First-principles data

At the ωB97X-D3(BJ) level, the gas-phase abstraction ReF6 + H → ReF5 + HF shows an activation entropy ΔS‡ at 298 K and 1 bar (triplet pathway, relative to isolated reactants) of -83.4 J/(mol K) and a zero-point energy contribution to the activation enthalpy relative to the separated reactants on the triplet pathway of 6.5 kJ mol⁻¹.
According to LAK ΔSCF on r2SCAN geometries, a Zn atom (neighbours O at 1.93, 1.95 and 1.98 Å; H at 1.70 Å; nearest metal Ga at 3.07 Å; 1.7 Å from the defect) at an O vacancy holding two H (charge 0; as two H on metals; the missing O was bonded to 2 In and 1 Zn; nearest metals In at 2.0 Å, Zn at 2.1 Å, In at 2.1 Å, Zn at 3.6 Å and Zn at 3.6 Å) in low-density a-InGaZnO4 model with ρ = 5.53 g·cm⁻³ (remark: not checked against measurements; a learned potential made the glass) has a XPS chemical shift ΔEb of the Zn 2p level relative to its mean in the defect-free film of 0.03 eV.